Calculated properties

monoclinic NiSc2Sn2 in C2/m, no. 12 was studied in DFT-r2SCAN, where its imaginary dielectric function ε2 (interband only) at 3 eV equals 12 and its imaginary dielectric function ε2 (interband only) at 5 eV equals 11. hexagonal MgYZn4 in P6/mmm, no. 191 was studied in DFT-r2SCAN, where its imaginary dielectric function ε2 (interband only) at 0.5 eV equals 43, its imaginary dielectric function ε2 (interband only) at 0.75 eV equals 50, its imaginary dielectric function ε2 (interband only) at 1 eV equals 52, its imaginary dielectric function ε2 (interband only) at 1.25 eV equals 27, its imaginary dielectric function ε2 (interband only) at 1.5 eV equals 12 and its imaginary dielectric function ε2 (interband only) at 2 eV equals 10. Within DFT-r2SCAN, tetragonal Ag2AlMg in P4/mmm, no. 123 is found to have an imaginary dielectric function ε2 (interband only) at 3 eV of 9.3 and an imaginary dielectric function ε2 (interband only) at 5 eV of 1.9. Within DFT-r2SCAN, Zr2Ir3Ga in P63/mmc is found to have an imaginary dielectric function ε2 (interband only) at 0.5 eV of 80, an imaginary dielectric function ε2 (interband only) at 0.75 eV of 53, an imaginary dielectric function ε2 (interband only) at 1 eV of 35, an imaginary dielectric function ε2 (interband only) at 1.25 eV of 41, an imaginary dielectric function ε2 (interband only) at 1.5 eV of 38 and an imaginary dielectric function ε2 (interband only) at 2 eV of 23.